DFT results

- amorphous 2:3:1 indium-gallium-zinc oxide, O atom (bonded to 2 In, 1 Ga and 1 Zn; to 1 In, 1 Ga and 1 Zn without the defect; 3.63 Å from the defect) at an O vacancy holding one H (charge +1; as H on metal; the missing O was bonded to 1 In, 2 Ga and 1 Zn; nearest metals Ga at 2.0 Å, Ga at 2.2 Å, Zn at 2.2 Å, In at 2.6 Å and Ga at 2.9 Å): r2SCAN meta-GGA (remark: such values missed their lab check; a learned potential made the glass; includes a lasting rearrangement of the glass) ¹⁷O quadrupolar coupling constant C_Q 3.87 MHz, η (EFG) 0.18
- substitutional La atom occupying the Hf site at the (011) wall between head-to-tail 90° domains in polar orthorhombic HfO2 (Pca21), twin law (a,b,c) → (a,c,b), defect of charge -1 at (0.5, 0.5, 0) in the nonpolar parent-phase cell, 1 defect/74 Å² of wall: LDA on r2SCAN+rVV10 geometries (remark: not checked against measurements; the two domains differ here, though by symmetry they shouldn't; the periodic cell distorts the wall's potential step; uncorrected for its images' field, which can attract the wall) absolute difference in defect energy between the two domains 0.072 eV
- the reaction SiCl3OH* → SiCl3* + OH* on Si-terminated tetragonal MoSi2(112): RPBE//rev-vdW-DF2 (remark: not checked against measurements) reaction energy at infinite separation of the adsorbed species -1.00 eV
- pristine RuAl (110) facet, surface Ru atom (bonded to 6 Al and 4 Ru, and to C of the adsorbate; 0.2 Å above the adsorbate-free surface's top heavy atom) beside reacted CF3 (split into CF (on Ru) and 2 × F (on Al and Ru)), adsorbed at an areal density of 1.00/nm²: PBEsol ΔSCF on r2SCAN+rVV10 geometries (remark: its lab check passed, but had no case like this; its calibration, in a metal, may not carry over; other products may be lower) Ru 3d5/2 binding energy (referenced to the Fermi level, calibrated to one measured line) 279.81 eV
- unsupported 6-cation-layer ZrO2 (101) slab cleaved from the tetragonal P42/nmc phase, indexed on a 3.6 × 3.6 × 5.2 Å cell, bare, doped with 1 Ti for Zr per 45 Å² cell, dopants in the second cation layer: LDA on r2SCAN+rVV10 geometries (remark: the same calculation in r2SCAN+rVV10 missed its lab check) Ti segregation energy relative to the film centre (negative if favourable) -0.121 eV per Ti
- gaseous TaCl(OMe), name: chloro(methoxo)tantalum: B2GP-PLYP-D3(BJ)//ωB97X-D3(BJ) (remark: a ground state's spin is unsure) relative electronic energy of the quartet state (doublet = 0) 0.01 eV
- the reaction CNH2* → NH2* + C* on Si-terminated HfSi(210) (axes b < c < a): optB88-vdW//rev-vdW-DF2 (remark: not checked against measurements; the surface itself rearranges) reaction energy at infinite separation of the adsorbed species 0.17 eV
- amorphous indium gallium oxide with an atomic In:Ga ratio of 1:1, hydroxyl's O at interstitial H (charge +1): r2SCAN meta-GGA (remark: such values missed their lab check; a learned potential made the glass; some sites include a lasting rearrangement of the glass) average magnitude of C_Q = e²qQ/h for ¹⁷O across 16 sites 5.55 MHz, smallest absolute ¹⁷O NQCC (C_Q) of 16 oxygen sites 3.45 MHz, max abs(C_Q) of ¹⁷O over 16 sites 6.82 MHz, 1σ spread in the magnitude of C_Q(¹⁷O) across 16 sites 0.88 MHz, size of the quadrupole coupling C_Q of ¹⁷O (mean over the 3 sites where it's bonded to 2 In) 5.71 MHz, absolute value of C_Q(¹⁷O), averaged over the 5 sites with 2 In + 1 Ga coordination 5.68 MHz
- ZnO (space group P63mc) with 1.39% In occupancy of the Zn sites (5.9×10²⁰ In atoms per cm³), periodic charge-neutral doping, pristine r2SCAN lattice constants, SOC not included: TASK on r2SCAN geometries (remark: the same calculation in HSE06 missed its lab check) calculated band-gap change ΔE_g for jellium electron doping of the pure host to the same carrier concentration -0.029 eV, blue shift of the absorption edge of the undoped host at the same electron concentration in jellium 0.857 eV, m*_opt (undoped host + jellium, same electron concentration) 0.397 m0, unscreened ħω_p (undoped host, same electron count, jellium background) 1.43 eV
- gas-phase dissociative electron attachment e⁻ + CH3C≡CH → CH2C≡CH⁻ + H, parent molecule: propyne: ωB97M-V//ωB97X-D3(BJ) (remark: not checked against measurements) thermochemical onset at 0 K 2.93 eV
- amorphous AlOF, top Al atom (originally bonded to 4 F and 2 O) carrying 1 TMEDA (TMEDA = tetramethylethylenediamine), in a rebuilt form of the surface, 1.39 nm² cell: r2SCAN+rVV10 (remark: a state may be metastable; one site of one small amorphous model) Al Bader charge 2.62 e, total ligand charge from Bader analysis 0.10 e, outward displacement of the Al atom -0.05 Å, shortest Al-surface bond distance, d_min 1.76 Å, remaining surface coordination of the Al atom, ligands excluded 5
- elementary step star-C4(ads) → CCC(ads) + C(ads) on Rh(111), star-C4: three bare carbon atoms around a fourth: RPBE//rev-vdW-DF2 (remark: not checked against measurements) reaction energy at infinite separation of the adsorbed species -0.58 eV
- AlIr (Pm-3m), Cu_Ir: r2SCAN meta-GGA relaxation volume V_rel calculated with a supercell of 216 lattice sites -1.4 Å^3, nearest defect atom–Al distance 2.55 Å, QTAIM charge of the Cu defect atom -0.73 e
- gaseous PCl3, name: phosphorus trichloride: PBE0-D3(BJ)//ωB97X-D3(BJ) vertical ionization energy 10.27 eV
- a-InGaZnO4, O atom (bonded to 1 In, 1 Ga and 1 Zn; 3.10 Å from the defect) at an O vacancy holding one H (charge +1; as H on metal; the missing O was bonded to 1 Ga and 2 Zn; nearest metals Zn at 1.8 Å, Zn at 2.6 Å, Ga at 3.5 Å, Zn at 3.6 Å and Zn at 3.6 Å): r2SCAN meta-GGA (remark: such values missed their lab check; a learned potential made the glass; includes a lasting rearrangement of the glass) ¹⁷O quadrupolar coupling constant C_Q 4.74 MHz, η (EFG) 0.64
- amorphous In-Ga-Zn oxide (In:Ga:Zn = 3:2:1), metal atom (of those within 4 Å) whose 1s level changes most at interstitial H (charge +1): r2SCAN ΔSCF (remark: not checked against measurements; a learned potential made the glass; some sites include a lasting rearrangement of the glass) intersite spread in the chemical shift of the In 3d photoelectron binding energy (1σ, restricted to the 4 sites where that atom is In) 0.27 eV
- O vacancy near the interface of SiO2 on Si0.75Ge0.25(001) strained to Si, site in the amorphous SiO2 film, 2.1 Å off interface 2, CN = 2 (Si): HSE06 hybrid DFT (remark: one site in one model; one charge is only metastable; this method missed its lab check) +2/+1 CTL relative to the Si0.75Ge0.25 VBM -0.67 eV, E_CBM(Si0.75Ge0.25) − ε(+2/+1) 1.58 eV, Fermi level above the amorphous SiO2 VBM at which charge states +2 and +1 have equal formation energy 3.59 eV, energy from the +2/+1 transition level up to the amorphous SiO2 CBM 3.88 eV, +2/0 CTL relative to the Si0.75Ge0.25 VBM -1.48 eV, E_CBM(Si0.75Ge0.25) − ε(+2/0) 2.39 eV
- β-silicon nitride, C_Si–V_Si, charge 0, spin 1, about C1 symmetry, nucleus: N with 2 Si at 1.70 to 1.72 Å, with the most spin: r2SCAN on HSE06 geometries (remark: the ground state is unsure) ¹⁴N nuclear quadrupole coupling constant 3.75 MHz, spin density integrated over the atom's Voronoi cell 0.698 electrons
- TiN(100) (clean surface), reaction RuO4 → RuO3* + O* at a full inhibitor layer of trimethoxy(propyl)silane (bound by Si(nPr)(OMe)3 → SiC5H13O2* + CH3O*; 1.7 per nm²), less one molecule per cell,, 1.78 nm² supercell: optB88-vdW//r2SCAN+rVV10 (remark: not checked against measurements; its electronic state is in doubt; other bonds change too) reaction energy from the separated reactants to the adsorbed products -8.24 eV
- amorphous gallium zinc oxide with an atomic Ga:Zn ratio of 5:1, O atom (bonded to 3 Ga at 1.82 to 1.97 Å) (the higher in coupling of 2 such), defect-free, melt-quenched sample 1: LAK on r2SCAN geometries (remark: such values missed their lab check; a learned potential made the glass) ¹⁷O quadrupolar coupling constant C_Q 6.02 MHz
- the gas-phase dissociative ionization e⁻ + SbH2(NCO) → SbH2⁺ + NCO + 2 e⁻: CCSD(T)//ωB97X-D3(BJ) (remark: not checked against measurements) thermochemical onset at 0 K 11.79 eV
- gas-phase dissociative electron attachment e⁻ + Nb(NtBu)Br3 → Nb(NtBu)Br2⁻ + Br: PBE0-D3(BJ)//ωB97X-D3(BJ) (remark: not checked against measurements) thermochemical onset at 0 K 2.15 eV
- the product complex of the gas-phase reaction Si(OCH3)3(CH2CH2CH3) + HOSiH2OSiH2OH → Si(OCH3)2(CH2CH2CH3)(OSiH2OSiH2OH) + CH3OH, singlet; path: proton relay through the neighboring OH; second reactant: a molecular model of a pair of neighbouring silanols; surface modeled: silica: ωB97M-V//ωB97X-D3(BJ) (remark: not checked against measurements) H − H(separated reactants) at 298 K -78.9 kJ mol⁻¹
- gaseous CF3OH⁺, doublet, cation of: trifluoromethanol: ωB97X-D3(BJ) zero-point vibrational energy 0.699 eV, lowest harmonic vibrational frequency 33 cm⁻¹, highest vibrational frequency in the harmonic approximation 3472 cm⁻¹
- Cu4MgY (F-43m), (001)-oriented single crystal, current direction [110], completely diffuse boundary scattering at the surfaces: r2SCAN + a Boltzmann size-effect model (remark: not checked against measurements; its bulk resistivity comes from a calculation that missed its lab check) resistivity of a 5 nm wide square wire at 295 K 37.3 μΩ-cm, resistivity of a 10 nm wide square wire at 295 K 25.1 μΩ-cm, resistivity of a 20 nm wide square wire at 295 K 19.1 μΩ-cm
- gas-phase dissociative electron attachment e⁻ + SnH3Ph → SnH3 + Ph⁻: PBE0-D3(BJ)//ωB97X-D3(BJ) (remark: not checked against measurements) thermochemical onset at 0 K 2.27 eV
- pristine W(110), HfCl4 adsorbed on a full inhibitor layer of ethanethiol (bound by EtSH → C2H5S* + ½ H2; 6.1 per nm²), less one molecule per cell,, 1.48 nm² supercell: r2SCAN+rVV10 (remark: it binds more strongly between the inhibitors) nearest-neighbor distance from the molecule's Hf to inhibitor H 3.16 Å, precursor Hf height relative to the top of the undisturbed layer (highest heavy atom) 1.4 Å, net Bader charge of the adsorbed molecule -0.08 e
- gas-phase dissociative ionization e⁻ + Ru(allyl)Br → Ru(allyl) + Br⁺ + 2 e⁻: CCSD(T)//ωB97X-D3(BJ) (remark: not checked against measurements) thermochemical onset at 0 K 15.29 eV
- gas-phase dissociative electron attachment e⁻ + InCl(OtBu) → In(OtBu) + Cl⁻: r2SCAN-D4//ωB97X-D3(BJ) (remark: not checked against measurements) thermochemical onset at 0 K -1.29 eV
- reaction Mo((CH3)3CN)2(CH3NCH2)(N(CH3)2)* → Mo((CH3)3CN)2(N(CH3)2)* + CH3NCH2* on Si-terminated Mo3Si(110): harmonic transition-state theory on rev-vdW-DF2 (remark: this method missed its lab check on barriers; the barrier may be too low, as DFT didn't follow the whole path) log₁₀ of the forward rate constant k_f (s⁻¹) at 200 °C 9.4, log₁₀ of the forward rate constant k_f (s⁻¹) at 300 °C 10.1, log₁₀ of the forward rate constant k_f (s⁻¹) at 400 °C 10.5, log10(k_rev/s⁻¹) at 300 °C, per site at unit coverages 3.2
- α-cristobalite SiO2(101) with 4.9 single Si-OH groups per nm², etch step (*NH)3SiF + HCl(g) → (*NH)2SiClF + *NH2 (HCl breaking the Si-N back bond; NH in place of three of the site's O neighbours), 1.63 nm² surface cell: HSE06-D3(BJ)//r2SCAN+rVV10 (remark: r2SCAN+rVV10 missed its lab check on barriers; a higher saddle may lie on the way; the saddle covers only a later part of the step) E_a from the adsorbed state 0.73 eV, apparent activation barrier relative to the separated reactants 0.23 eV, overall activation energy, taken as the largest climb from any state to a later one 0.73 eV
- amorphous 1:4:1 indium-gallium-zinc oxide, Ga atom (bonded to 5 O; 3.34 Å from the defect) at an O vacancy holding one H (charge +1; as H on metal; the missing O was bonded to 1 In and 2 Ga; nearest metals Ga at 1.9 Å, In at 2.5 Å, Ga at 2.9 Å, Ga at 2.9 Å and Ga at 3.3 Å): LAK on r2SCAN geometries (remark: such values missed their lab check; a learned potential made the glass) C_Q (e²qQ/h) of ⁷¹Ga -23.1 MHz